First-principles data

We ran DD-r2SCAN on substitutional sulfur adjacent to substitutional antimony (SGe–SbGe) in diamond-cubic Ge in #227 (in its lowest form at each charge) and found that its relaxation volume in charge state +1 with the Fermi level at the valence band maximum is 12.8 Å3, its relaxation volume for q = +1, E_F at the CBM is 20.6 Å3, its strain derivative of the defect formation energy, dE_f/dε, for biaxial tension in the (001) plane, q = +1, E_F at the VBM is -77 meV/%, its strain sensitivity of the defect formation energy under [110] uniaxial tensile stress, signed minimum over orientations (q = +1, Fermi level at VBM) is -79 meV/% and its strain coefficient of the formation energy (tension positive) for uniaxial loading along [110] with free lateral relaxation, most positive over orientations, charge +1, Fermi level at E_V is 3 meV/%.
We ran harmonic transition-state theory on RPBE//rev-vdW-DF2 on CH2N* → HCN* + H* on Al-terminated θ-CuAl2(001) with 8.2 N/nm² preadsorbed (1.46 nm² cell) (remark: the surface itself rearranges; the layer rearranges into a higher form than its reference, and a lower one may exist; the layer rearranges into a lower form than its reference; the layer has a lower arrangement that the search missed; the search may have missed a lower arrangement of the layer; may include a further rebuilding of the surface) and found that its log10 of the reverse reaction rate per site in s⁻¹ at unit coverages and 300 °C is 9.2.
When a C atom (bonded to 2 H, C and P) of intact adsorbed BuPO3H2 on Ru(0001)-(2×2) with 0.25 ML of O in hcp sites (coverage 0.57 per nm²) is calculated with r2SCAN on r2SCAN+rVV10 geometries, the net Bader charge of the carbon atom in the ground state is -0.61 e, the Bader charge of C with the core hole (hole charge included) is -1.36 e and the adsorbate's uptake of Bader electrons in response to core ionisation (overstates the charge transfer) is 0.23.
We ran DFT-HSE06 on a Ga vacancy near the interface of Al2O3 on In0.5Ga0.5As(110) (1.0 Å into the In0.5Ga0.5As from interface 1, the upper (110) face of In0.5Ga0.5As against Al2O3, at a site bonded to 3 As + 1 O) (remark: one site in one model; one charge is only metastable; the defect moves or rebonds away from this site; includes a wider rearrangement of the stack; not converged with the cell's size; this method missed its lab check; includes rebonding) and found that its defect transition level above the valence band of In0.5Ga0.5As for charge +2 → +1, without lattice relaxation after the transition is 0.49 eV, its Franck-Condon relaxation energy in charge state +1 after the vertical transition from +2 is 0.78 eV and its ΔQ = (Σ m_i ΔR_i²)^½ between charge states +2 and +1 is 10.0 amu^½ Å.
We ran DFT-r2SCAN on Fd-3m Ge_(1−x)Zn_x with x = 1.56% (6.8×10²⁰ substitutional Zn atoms per cm³) (periodic array of neutral dopants, at the undoped r2SCAN lattice, no spin-orbit coupling, conduction band edge taken at L) (remark: not checked against measurements) and found that its doped-to-undoped band velocity ratio at the Fermi surface, corrected for supercell band folding is 0.99, its retained spectral weight (unfolded band, Fermi surface) is 74 %, its contribution of zinc orbitals to the band on the Fermi surface (FS) is 5.9 % and its projection of the pristine host band onto the atom the dopant replaces, at the Fermi surface is 1.6 %.
We ran ωB97M-V/SMD//B3LYP-D4 with no outer waters on [Ga(C6H4O2)3]3- in aqueous media (octahedral, singlet, ligand bound by 6 phenolic O; ligand, in any protonation state: catecholate) and found that its Ga partial atomic charge (IAO) is 1.18 e and its mean intrinsic atomic orbital charge per catecholate ligand is -1.39 e.
When an O vacancy with added F near the interface of amorphous Al2O3 on β-Ga2O3(-201) (1.0 Å into the amorphous Al2O3 from interface 2) is calculated with HISS (remark: one site in one model; a lower structure may be missing; not checked against measurements), the passivation reaction energy (negative if exothermic) exchanging atoms with F2 molecules (Fermi level at mid-gap of β-Ga2O3) is -3.83 eV and the passivation reaction energy (negative if exothermic) from HF, releasing 1/2 H2 (Fermi level at mid-gap of β-Ga2O3) is -0.79 eV.
We ran DFT-HSE06 on (Sc, Mo) co-doped monoclinic ZrO2 (P21/c) with 12.5% Sc and 6.25% Mo on the cation sites (stress-free, one quasi-random Zr26Sc4Mo2O64 cell) (remark: not checked against measurements) and found that its shortest axis of the pseudocubic unit cell is 5.127 Å, its intermediate pseudocubic lattice parameter is 5.175 Å and its longest pseudocubic lattice parameter is 5.312 Å.
We ran r2SCAN+rVV10 on rescaled rev-vdW-DF2 geometries on Sb in place of one Ti atom in the top plane of the Si/Ti-terminated C54-TiSi2(131) surface (axes a < b < c) (remark: the same calculation in rev-vdW-DF2 missed its lab check on pure metals; metastable, as the impurity lies lower away from the site) and found that its formation energy of substitutional Sb at the Ti site relative to SbH3(g) − 3/2 H2(g) and Ti(s) is 0.00 eV and its energy of segregation from the corresponding site 4.6 Å deep to this site (negative if favorable) is -3.57 eV.
We ran DFT-r2SCAN on Cd on Al's site at the threading edge (a-type) dislocation in AlN in P63mc (Burgers vector 1/3⟨11-20⟩, line along [0001], glide plane (1-100), core structure: 4 ring, one defect per 10.0 Å of line) and found that its distance between cadmium and its closest atom in the bulk, charge -1 is 2.17 Å and its Löwdin partial charge of Cd in the bulk for the -1 charge state is 1.56 e.
We ran ωB97M-V/C-PCM//B3LYP-D4 on the aqueous cleavage of the Si-Br bond of Si(SiH3)3-Br (a cluster model of silicon after a halogen's etch) by HF2⁻ (6 further explicit waters, etchant at 1 mol/L, associative path) (remark: this method missed its lab check; the change with temperature is unreliable) and found that its base-10 logarithm of the per-bond Eyring rate in s⁻¹ at 80 °C and an etchant concentration of 1 mol L⁻¹ is 7.8.
We ran DFT-PBEsol on an NbOI2-type monolayer of NbOFCl (Cl and F on alternate bridges, with the metals paired across Cl) (in a form with no polar shift, on its own relaxed lattice) (remark: not checked against measurements) and found that its total energy minus that of the polar form is 11.43 meV per 8-atom cell.